| Crystal | Symmetry | System | Functional | Remark | Work function [eV] |
|---|---|---|---|---|---|
| GeBiSbTe4 | R3m, rhombohedral | two-dimensional crystal, 2-layer | HSE06 hybrid DFT | doubtful: the step to a band edge, which was taken from another method's bands, may not hold here | 5.45 |
| PdNiGeSi(100) surface | Pmn2_1, orthorhombic | 5.2 Å thin film | DFT (PBE) | - | 4.47 |
| NaTl | Fd-3m | (001) surface, 7.5 Å film | DFT (PBEsol) | - | 3.06 |
| Sc2CO | R-3m | (10-10) surface, 4.6 Å film | r2SCAN meta-GGA | - | 3.77 |
| LiMg2Sn(010) surface | Cm, monoclinic | 8.3 Å thin film | DFT (PBEsol) | - | 3.34 |
| boron subphosphide (B6P) | R-3m, rhombohedral | (10-11) face, 9.5 Å thin film | PBE+D3(BJ) | - | 5.76 |
| half-Heusler yttrium platinum antimonide(110) surface | - | 11.5 Å thin film | DFT (PBEsol) | - | 3.68 |
| RuCoAl2(110) surface | P4/mmm, tetragonal | 10.3 Å thin film | r²SCAN+rVV10 | - | 4.88 |
| ordered Hf0.5Ti0.5Si2(110) surface | F222, orthorhombic | 4.2 Å thin film | DFT (PBE) | doubtful | 3.67 |
| IrNiSi2 | - | (010) film, about 12 Å thick (on the ordered crystal's own axes) | RPBE | - | 4.54 |
| Zr2Al | I4/mcm | (101) surface, 8.5 Å film | DFT-LDA | - | 3.92 |
| GaSe | - | As substituting for Se in a sheet, 25% As | PBE+D3(BJ) | doubtful | 5.24 |